First-principles data

compound  symmetry  case  theory  remark  result
YNi3Ga2  P6/mmm  r2SCAN structure  r²SCAN + Boltzmann transport with a constant relaxation time  this method missed its lab check on Hall coefficients for a constant mean free path; the mean Hall coefficient's sign depends on the scattering that is assumed; so anisotropic that a polycrystal's value can lie far from the mean  ordinary weak-field Hall coefficient at 295 K (negative if electron-like) (field along a) -0.072 ×10⁻¹⁰ m³/C; ordinary weak-field Hall coefficient at 295 K (negative if electron-like) (field along c) 0.453 ×10⁻¹⁰ m³/C; ordinary weak-field Hall coefficient at 295 K (negative if electron-like) (averaged over directions) 0.103 ×10⁻¹⁰ m³/C
cubic Laves phase CaPt2  -  r2SCAN-optimized geometry  LAK + Boltzmann transport with a constant mean free path  the same calculation in r2SCAN missed its lab check; the mean Hall coefficient's sign depends on the scattering that is assumed  ordinary weak-field Hall coefficient at 295 K (negative if electron-like) -0.534 ×10⁻¹⁰ m³/C
tetragonal La5Cu4P4O4Cl2  I4/mmm  r2SCAN-optimized geometry  LAK + Boltzmann transport with a constant mean free path  the same calculation in r2SCAN missed its lab check; a component's sign depends on the scattering that is assumed; may not be converged; so anisotropic that a polycrystal's value can lie far from the mean; numerically unsure, as it hardly conducts in one direction  ordinary weak-field Hall coefficient at 295 K (negative if electron-like) (field along a) 72.8 ×10⁻¹⁰ m³/C; ordinary weak-field Hall coefficient at 295 K (negative if electron-like) (field along c) 7.73 ×10⁻¹⁰ m³/C; ordinary weak-field Hall coefficient at 295 K (negative if electron-like) (averaged over directions) 51.1 ×10⁻¹⁰ m³/C
orthorhombic zirconium copper germanide (ZrCuGe)  Pnma  r2SCAN-relaxed structure, b < a < c  r²SCAN + spin-orbit coupling + Boltzmann transport with a constant relaxation time  the same calculation in r2SCAN missed its lab check on Hall coefficients for a constant mean free path  ordinary weak-field Hall coefficient at 295 K (negative if electron-like) (field along a) 4.39 ×10⁻¹⁰ m³/C; ordinary weak-field Hall coefficient at 295 K (negative if electron-like) (field along b) 3.54 ×10⁻¹⁰ m³/C; ordinary weak-field Hall coefficient at 295 K (negative if electron-like) (field along c) 2.90 ×10⁻¹⁰ m³/C; ordinary weak-field Hall coefficient at 295 K (negative if electron-like) (averaged over directions) 3.61 ×10⁻¹⁰ m³/C
ZrNi2Si2  I4/mmm  r2SCAN structure  r²SCAN + Boltzmann transport with a constant relaxation time  this method missed its lab check on Hall coefficients for a constant mean free path  ordinary weak-field Hall coefficient at 295 K (negative if electron-like) (field along a) 1.46 ×10⁻¹⁰ m³/C; ordinary weak-field Hall coefficient at 295 K (negative if electron-like) (field along c) 0.290 ×10⁻¹⁰ m³/C; ordinary weak-field Hall coefficient at 295 K (negative if electron-like) (averaged over directions) 1.07 ×10⁻¹⁰ m³/C
orthorhombic barium copper phosphide (BaCu2P4)  Fddd  relaxed using the r2SCAN functional, a the shortest axis and c the longest  HSE06 + Boltzmann transport with a constant mean free path  the same calculation in r2SCAN missed its lab check; its Fermi surface is small, so slight doping could change this greatly  ordinary weak-field Hall coefficient at 295 K (negative if electron-like) (field along a) -72.2 ×10⁻¹⁰ m³/C; ordinary weak-field Hall coefficient at 295 K (negative if electron-like) (field along b) 103 ×10⁻¹⁰ m³/C; ordinary weak-field Hall coefficient at 295 K (negative if electron-like) (field along c) -29.0 ×10⁻¹⁰ m³/C; ordinary weak-field Hall coefficient at 295 K (negative if electron-like) (averaged over directions) 0.635 ×10⁻¹⁰ m³/C
Li2AuGa  F-43m  r2SCAN structure  HSE06 + Boltzmann transport with a constant relaxation time  the same calculation in r2SCAN missed its lab check on Hall coefficients for a constant mean free path  ordinary weak-field Hall coefficient at 295 K (negative if electron-like) 1.02 ×10⁻¹⁰ m³/C
cubic intermetallic Pt3Al  Pm-3m  r2SCAN-optimized geometry  HSE06 + Boltzmann transport with a constant mean free path  the same calculation in r2SCAN missed its lab check; the lattice has imaginary phonons at 295 K in one or more functionals  ordinary weak-field Hall coefficient at 295 K (negative if electron-like) 1.96 ×10⁻¹⁰ m³/C
Heusler Ni2ZrIn  Fm-3m  r2SCAN structure  PBEsol + Boltzmann transport with a constant relaxation time  the same calculation in r2SCAN missed its lab check on Hall coefficients for a constant mean free path; the mean Hall coefficient's sign depends on the scattering that is assumed  ordinary weak-field Hall coefficient at 295 K (negative if electron-like) 0.082 ×10⁻¹⁰ m³/C
monoclinic intermetallic BaZn2  C2/c  r2SCAN-relaxed structure, c < b < a  r²SCAN + spin-orbit coupling + Boltzmann transport with a constant mean free path  the same calculation in r2SCAN missed its lab check; in the main functional it relaxed into a higher symmetry; the mean Hall coefficient's sign depends on the scattering that is assumed  ordinary weak-field Hall coefficient at 295 K (negative if electron-like) (averaged over directions) -3.94 ×10⁻¹⁰ m³/C
hexagonal intermetallic Zr6CuBi2  P-62m  r2SCAN-optimized geometry  HSE06 + Boltzmann transport with a constant relaxation time  the same calculation in r2SCAN missed its lab check on Hall coefficients for a constant mean free path; so anisotropic that a polycrystal's value can lie far from the mean  ordinary weak-field Hall coefficient at 295 K (negative if electron-like) (field along a) 0.786 ×10⁻¹⁰ m³/C; ordinary weak-field Hall coefficient at 295 K (negative if electron-like) (field along c) 29.4 ×10⁻¹⁰ m³/C; ordinary weak-field Hall coefficient at 295 K (negative if electron-like) (averaged over directions) 10.3 ×10⁻¹⁰ m³/C
B2 LuAu  Pm-3m  r2SCAN structure  HSE06 + Boltzmann transport with a constant mean free path  the same calculation in r2SCAN missed its lab check  ordinary weak-field Hall coefficient at 295 K (negative if electron-like) 0.710 ×10⁻¹⁰ m³/C
Pb2Bi2Te5  P-3m1  r2SCAN structure  HSE06 + Boltzmann transport with a constant relaxation time  the same calculation in r2SCAN missed its lab check on Hall coefficients for a constant mean free path; without dispersion, so weakly bound layers or chains may lie too far apart; its Fermi surface is small, so slight doping could change this greatly; it has a gap, or nearly one, in some functional, so may be no metal; this method found a gap on its coarse mesh, which may be false; so anisotropic that a polycrystal's value can lie far from the mean  ordinary weak-field Hall coefficient at 295 K (negative if electron-like) (field along a) 240 ×10⁻¹⁰ m³/C; ordinary weak-field Hall coefficient at 295 K (negative if electron-like) (field along c) 91.0 ×10⁻¹⁰ m³/C; ordinary weak-field Hall coefficient at 295 K (negative if electron-like) (averaged over directions) 190 ×10⁻¹⁰ m³/C
orthorhombic sodium palladium hydride (NaPd3H2)  Cmmm  relaxed using the r2SCAN functional, c the shortest axis and b the longest  HSE06 + Boltzmann transport with a constant relaxation time  the same calculation in r2SCAN missed its lab check on Hall coefficients for a constant mean free path; the mean Hall coefficient's sign depends on the scattering that is assumed; so anisotropic that a polycrystal's value can lie far from the mean  ordinary weak-field Hall coefficient at 295 K (negative if electron-like) (field along a) -1.65 ×10⁻¹⁰ m³/C; ordinary weak-field Hall coefficient at 295 K (negative if electron-like) (field along b) -1.39 ×10⁻¹⁰ m³/C; ordinary weak-field Hall coefficient at 295 K (negative if electron-like) (field along c) -0.617 ×10⁻¹⁰ m³/C; ordinary weak-field Hall coefficient at 295 K (negative if electron-like) (averaged over directions) -1.22 ×10⁻¹⁰ m³/C
tetragonal potassium copper sulfide (KCu4S3)  P4/mmm  r2SCAN-optimized geometry  LAK + Boltzmann transport with a constant relaxation time  the same calculation in r2SCAN missed its lab check on Hall coefficients for a constant mean free path; so anisotropic that a polycrystal's value can lie far from the mean  ordinary weak-field Hall coefficient at 295 K (negative if electron-like) (field along a) 9.75 ×10⁻¹⁰ m³/C; ordinary weak-field Hall coefficient at 295 K (negative if electron-like) (field along c) 3.75 ×10⁻¹⁰ m³/C; ordinary weak-field Hall coefficient at 295 K (negative if electron-like) (averaged over directions) 7.75 ×10⁻¹⁰ m³/C
Pt5AgP  P4/mmm  r2SCAN structure  r²SCAN + Boltzmann transport with a constant mean free path  this method missed its lab check; the lattice has imaginary phonons at 295 K in one or more functionals; the mean Hall coefficient's sign depends on the scattering that is assumed; the bands' parts of the mean Hall coefficient nearly cancel, so unequal scattering could change even its sign  ordinary weak-field Hall coefficient at 295 K (negative if electron-like) (field along a) 1.29 ×10⁻¹⁰ m³/C; ordinary weak-field Hall coefficient at 295 K (negative if electron-like) (field along c) 0.766 ×10⁻¹⁰ m³/C; ordinary weak-field Hall coefficient at 295 K (negative if electron-like) (averaged over directions) 1.12 ×10⁻¹⁰ m³/C
tetragonal intermetallic Ca5Ag3  I4/mcm  r2SCAN-optimized geometry  r²SCAN + Boltzmann transport with a constant mean free path  this method missed its lab check  ordinary weak-field Hall coefficient at 295 K (negative if electron-like) (field along a) -7.64 ×10⁻¹⁰ m³/C; ordinary weak-field Hall coefficient at 295 K (negative if electron-like) (field along c) -0.189 ×10⁻¹⁰ m³/C; ordinary weak-field Hall coefficient at 295 K (negative if electron-like) (averaged over directions) -5.16 ×10⁻¹⁰ m³/C
B2 ScPt  -  r2SCAN-optimized geometry  r²SCAN + spin-orbit coupling + Boltzmann transport with a constant relaxation time  the same calculation in r2SCAN missed its lab check on Hall coefficients for a constant mean free path; the lattice has imaginary phonons at 295 K in one or more functionals  ordinary weak-field Hall coefficient at 295 K (negative if electron-like) 0.265 ×10⁻¹⁰ m³/C
cubic intermetallic Zr3Cu2Zn  Fd-3m  r2SCAN-optimized geometry  r²SCAN + Boltzmann transport with a constant mean free path  this method missed its lab check; the bands' parts of the mean Hall coefficient nearly cancel, so unequal scattering could change even its sign  ordinary weak-field Hall coefficient at 295 K (negative if electron-like) -1.19 ×10⁻¹⁰ m³/C
tetragonal dihafnium silicide  I4/mcm  r2SCAN-optimized geometry  LAK + Boltzmann transport with a constant mean free path  the same calculation in r2SCAN missed its lab check; a component's sign depends on the scattering that is assumed; so anisotropic that a polycrystal's value can lie far from the mean  ordinary weak-field Hall coefficient at 295 K (negative if electron-like) (field along a) -2.00 ×10⁻¹⁰ m³/C; ordinary weak-field Hall coefficient at 295 K (negative if electron-like) (field along c) 17.9 ×10⁻¹⁰ m³/C; ordinary weak-field Hall coefficient at 295 K (negative if electron-like) (averaged over directions) 4.63 ×10⁻¹⁰ m³/C
tetragonal zirconium silicon telluride  P4/nmm  r2SCAN-optimized geometry  HSE06 + Boltzmann transport with a constant relaxation time  the same calculation in r2SCAN missed its lab check on Hall coefficients for a constant mean free path; without dispersion, so weakly bound layers or chains may lie too far apart; so anisotropic that a polycrystal's value can lie far from the mean  ordinary weak-field Hall coefficient at 295 K (negative if electron-like) (field along a) -5.71 ×10⁻¹⁰ m³/C; ordinary weak-field Hall coefficient at 295 K (negative if electron-like) (field along c) 1.10 ×10⁻¹⁰ m³/C; ordinary weak-field Hall coefficient at 295 K (negative if electron-like) (averaged over directions) -3.44 ×10⁻¹⁰ m³/C
orthorhombic intermetallic Ba2Bi3  Immm  relaxed using the r2SCAN functional, a the shortest axis and c the longest  HSE06 + Boltzmann transport with a constant mean free path  the same calculation in r2SCAN missed its lab check; without dispersion, so weakly bound layers or chains may lie too far apart; a component's sign depends on the scattering that is assumed; so anisotropic that a polycrystal's value can lie far from the mean  ordinary weak-field Hall coefficient at 295 K (negative if electron-like) (field along a) -1.62 ×10⁻¹⁰ m³/C; ordinary weak-field Hall coefficient at 295 K (negative if electron-like) (field along b) 29.3 ×10⁻¹⁰ m³/C; ordinary weak-field Hall coefficient at 295 K (negative if electron-like) (field along c) 5.63 ×10⁻¹⁰ m³/C; ordinary weak-field Hall coefficient at 295 K (negative if electron-like) (averaged over directions) 11.1 ×10⁻¹⁰ m³/C
Nb2C  P-3m1  r2SCAN structure  PBEsol + Boltzmann transport with a constant mean free path  the same calculation in r2SCAN missed its lab check; the lattice has imaginary phonons at 295 K in one or more functionals  ordinary weak-field Hall coefficient at 295 K (negative if electron-like) (field along a) -6.64 ×10⁻¹⁰ m³/C; ordinary weak-field Hall coefficient at 295 K (negative if electron-like) (field along c) -3.49 ×10⁻¹⁰ m³/C; ordinary weak-field Hall coefficient at 295 K (negative if electron-like) (averaged over directions) -5.59 ×10⁻¹⁰ m³/C
cubic intermetallic Y4RuCd  F-43m  r2SCAN-optimized geometry  r²SCAN + Boltzmann transport with a constant relaxation time  this method missed its lab check on Hall coefficients for a constant mean free path  ordinary weak-field Hall coefficient at 295 K (negative if electron-like) 11.1 ×10⁻¹⁰ m³/C